First-principles data

r²SCAN+U and HSE06 predicts that SrW2O6 [C2/m] has a highest polar longitudinal frequency of 772 cm-1.
r²SCAN and PBEsol+U predicts that GaCr<sub>3</sub>TiSe<sub>8</sub> [R3m, No. 160] has a highest polar longitudinal frequency of 326 cm-1.
r²SCAN+U and HSE06 gives NiRhF4 [P-1] a highest polar longitudinal frequency of 657 cm-1.
r²SCAN and HSE06 predicts that CuGaCr4S8 [F-43m] has a highest polar longitudinal frequency of 396 cm-1.
r2SCAN gives silver tellurite (Ag<sub>2</sub>TeO<sub>3</sub>) [P2<sub>1</sub>/c, No. 14] a highest polar longitudinal frequency of 699 cm-1.
r²SCAN and r²SCAN+rVV10 gives AuAlTe<sub>2</sub> [Ibam, No. 72] a highest polar longitudinal frequency of 327 cm-1.
r²SCAN+U and HSE06 gives hexagonal delafossite silver ferrite a highest polar longitudinal frequency of 651 cm-1.
r2SCAN gives scandium selenite (Sc<sub>2</sub>(SeO<sub>3</sub>)<sub>3</sub>) [P6<sub>3</sub>/m, No. 176] a highest polar longitudinal frequency of 945 cm-1.
r²SCAN and r²SCAN+rVV10 gives SiSb [C2/m, No. 12] a highest polar longitudinal frequency of 476 cm-1.
r²SCAN and PBEsol+U predicts that La<sub>3</sub>AlCrS<sub>7</sub> [P2<sub>1</sub>, No. 4] has a highest polar longitudinal frequency of 490 cm-1.
r²SCAN and HSE06 gives α-silver(II) sulfate [C2/c, No. 15] a highest polar longitudinal frequency of 1184 cm-1.
r2SCAN gives calcium tellurite (CaTeO<sub>3</sub>) [P2<sub>1</sub>, No. 4] a highest polar longitudinal frequency of 805 cm-1.
r2SCAN gives NaCdVO<sub>4</sub> [Cmcm, No. 63] a highest polar longitudinal frequency of 960 cm-1.
r2SCAN gives BaTiV<sub>2</sub>O<sub>8</sub> [C2/m, No. 12] a highest polar longitudinal frequency of 987 cm-1.
r²SCAN+U+rVV10 and HSE06 predicts that MnF4 [P21/c] has a highest polar longitudinal frequency of 802 cm-1.
r2SCAN predicts that Zn4SeS3 [P-43m] has a highest polar longitudinal frequency of 331 cm-1.
r2SCAN predicts that KMg(NH)(NH<sub>2</sub>) [Pnma, No. 62] has a highest polar longitudinal frequency of 3511 cm-1.
r2SCAN predicts that B<sub>2</sub>SeS<sub>2</sub> [I4<sub>1</sub>md, No. 109] has a highest polar longitudinal frequency of 828 cm-1.
r²SCAN and r²SCAN+rVV10 predicts that CsGaS<sub>2</sub>-mC16 [C2/c, No. 15] has a highest polar longitudinal frequency of 381 cm-1.
r2SCAN gives ZnBa2B6O12 [P-1] a highest polar longitudinal frequency of 1532 cm-1.
r²SCAN and r²SCAN+rVV10 predicts that chalcopyrite lithium indium telluride has a highest polar longitudinal frequency of 334 cm-1.
r2SCAN gives SrErCuS<sub>3</sub> [Cmcm, No. 63] a highest polar longitudinal frequency of 303 cm-1.
r²SCAN and r²SCAN+rVV10 gives C3H12Li2N6O7S [C2/c] a highest polar longitudinal frequency of 3608 cm-1.
r2SCAN gives Cd<sub>5</sub>(BO<sub>3</sub>)<sub>3</sub>Cl [Cm, No. 8] a highest polar longitudinal frequency of 1338 cm-1.
r2SCAN gives β-C2S [P2<sub>1</sub>/c, No. 14] a highest polar longitudinal frequency of 1059 cm-1.
r2SCAN predicts that zinc dichromate (ZnCr<sub>2</sub>O<sub>7</sub>) [P2<sub>1</sub>, No. 4] has a highest polar longitudinal frequency of 1085 cm-1.
r2SCAN gives CdSnF6 [R-3] a highest polar longitudinal frequency of 628 cm-1.
r2SCAN predicts that LaInPO [R-3m] has a highest polar longitudinal frequency of 521 cm-1.
r²SCAN and r²SCAN+rVV10 predicts that Cs3ZnBr5 [I4/mcm] has a highest polar longitudinal frequency of 231 cm-1.
r²SCAN and r²SCAN+rVV10 predicts that AgGaSiSe<sub>4</sub> [I-4, No. 82] has a highest polar longitudinal frequency of 434 cm-1.
r2SCAN gives K<sub>2</sub>HAsO<sub>4</sub>·6H<sub>2</sub>O [Cc, No. 9] a highest polar longitudinal frequency of 3579 cm-1.
r2SCAN gives LaAuO [P4/nmm, No. 129] a highest polar longitudinal frequency of 532 cm-1.